[r2SCAN+rVV10] Nb_2 on single-layer WS2, lowest-energy 3D or upright configuration: min. d(Nb–Nb), intracluster = 2.04 angstrom, shortest interatomic distance to S in the surface = 2.55 angstrom, Bader net charge on the supported cluster (positive = electron-deficient) = 0.61 e, total Hirshfeld spin moment of the cluster = 2.1 Bohr magnetons, adhesion energy of the cluster to the support, without cluster relaxation energy (positive = attractive) = 1.51 eV
[r2SCAN+rVV10] a 2-atom Nb cluster on bare rutile TiO2(110), lowest flat-lying form (remark: its magnetic state differs between methods; depends on the slab's thickness): min. d(Nb–Nb), intracluster = 2.80 angstrom, shortest interatomic distance to O in the surface = 2.01 angstrom, Bader net charge on the supported cluster (positive = electron-deficient) = 2.10 e, total Hirshfeld spin moment of the cluster = 3.4 Bohr magnetons, adhesion energy of the cluster to the support, without cluster relaxation energy (positive = attractive) = 8.36 eV
[r2SCAN+rVV10] adsorbed Nb cluster of size n = 4 on an isolated MoS2 monolayer with a 1/16 fraction of S vacancies in its top S plane, lowest-energy flat-lying configuration (remark: the flat form isn't level): min. d(Nb–Nb), intracluster = 2.52 angstrom, shortest interatomic distance to S in the surface = 2.36 angstrom, Bader net charge on the supported cluster (positive = electron-deficient) = 2.42 e, total Hirshfeld spin moment of the cluster = 1.4 Bohr magnetons, adhesion energy of the cluster to the support, without cluster relaxation energy (positive = attractive) = 9.40 eV
[r2SCAN+rVV10] cluster of 4 Nb atoms on the bare MgO(100) surface, lowest-energy 3D or upright configuration: min. d(Nb–Nb), intracluster = 2.35 angstrom, shortest interatomic distance to O in the surface = 2.12 angstrom, Bader net charge on the supported cluster (positive = electron-deficient) = -0.05 e, total Hirshfeld spin moment of the cluster = 1.9 Bohr magnetons, adhesion energy of the cluster to the support, without cluster relaxation energy (positive = attractive) = 3.09 eV